| formula | space group | system | method | result |
|---|---|---|---|---|
| Nb4Ni4Si7 | I4/mmm | - | GGA-PBE | net magnetization 0.00 Bohr magnetons per atom |
| BMoW | P3m1 | cell parameters taken from WMoC | GGA-PBEsol | D(E) averaged from about 0.2 eV below to about 0.2 eV above EF 0.384 states/eV per atom; average electron speed at the Fermi level 5.964 10⁵ m/s |